crystal & space group & case & functional & remark & result & experiment \\
\hline
orthorhombic CuZn$_{2}$Al & Pmm2 & - & DFT-HSE06 & - & average DOS within approximately ±0.2 eV of the Fermi level 0.203 states/eV per atom; Fermi velocity averaged over the Fermi surface 9.960 10⁵ m/s & - \\
tetragonal BaCoPtP$_{2}$ & I$\bar{4}$m2 & - & DFT-HSE06 & - & average DOS within approximately ±0.2 eV of the Fermi level 0.374 states/eV per atom; spin polarization around the Fermi energy 2.14 %; isotropic shear modulus μ (Hill approximation) 43.80 GPa; polycrystalline Young's modulus (Hill) 109.1 GPa; c$_{11}$ 159.7 GPa; c$_{12}$ 11.69 GPa & - \\
hexagonal NbRuSi & P$\bar{6}$m2 & at the lattice parameters of NbRuGe & rMS-RPBEl & - & average DOS within approximately ±0.2 eV of the Fermi level 0.526 states/eV per atom; Fermi velocity averaged over the Fermi surface 5.405 10⁵ m/s & - \\
tetragonal TaNb$_{3}$Se$_{2}$ & P4mm & (001) biaxial strain, ε = +3% & HSE06+D3(BJ) & - & average DOS within approximately ±0.2 eV of the Fermi level 0.387 states/eV per atom; E$_{strain}$ 36.94 meV/atom; avg. in-plane stress (+ = tension) 11.33 GPa & - \\
rhombohedral Ti$_{2}$SbS & R3m & - & DFT-r2SCAN & - & average DOS within approximately ±0.2 eV of the Fermi level 0.646 states/eV per atom; Fermi velocity averaged over the Fermi surface 3.862 10⁵ m/s; direction-averaged ω$_{p}$ 4.040 eV; basal-plane Drude plasma energy ħω_p 3.998 eV; c-axis Drude plasma frequency 4.122 eV; mean ρ$_{0}$ × λ over crystal directions 13.15 10⁻¹⁶ Ω m² & - \\
tetragonal HfV$_{2}$N & P4/nmm & at the lattice parameters of HfTa$_{2}$N & AM05 & - & average DOS within approximately ±0.2 eV of the Fermi level 1.005 states/eV per atom; spin polarization around the Fermi energy 14.98 %; maximum spin magnetic moment on a single atom 0.803 μB & - \\
AuSn2 & Pnnm & +1.5% biaxial strain in the (010) plane & DFT-PBEsol & - & average DOS within approximately ±0.2 eV of the Fermi level 0.403 states/eV per atom; avg. in-plane stress (+ = tension) 1.076 GPa & - \\
V6ZnAu & Pm-3 & - & optB88-vdW & - & average DOS within approximately ±0.2 eV of the Fermi level 1.523 states/eV per atom; spin polarization around the Fermi energy 18.76 %; maximum spin magnetic moment on a single atom 0.349 μB & - \\
cubic Ta$_{3}$InB & Pm$\bar{3}$m & at the lattice parameters of Zr$_{3}$InB & DFT (LDA) & - & average DOS within approximately ±0.2 eV of the Fermi level 1.246 states/eV per atom & - \\
B2 MnPd & Pm$\bar{3}$m & (110) biaxial strain, ε = +1% & mBEEF & not the ground state & average DOS within approximately ±0.2 eV of the Fermi level 0.515 states/eV per atom; spin polarization around the Fermi energy -39.88 %; maximum spin magnetic moment on a single atom 4.233 μB & unstrained MnPd (P4/mmm): ordered moment 4.4 μB (for Mn, neutron diffraction) \\
trigonal ZrMoS$_{3}$Te & P3m1 & - & rVV10 & doubtful: two programs disagree under rVV10 & average DOS within approximately ±0.2 eV of the Fermi level 0.508 states/eV per atom; maximum spin magnetic moment on a single atom 0.273 μB & - \\
cubic Y$_{3}$HfO & Pm$\bar{3}$m & - & OFR2 & - & average DOS within approximately ±0.2 eV of the Fermi level 1.194 states/eV per atom & - \\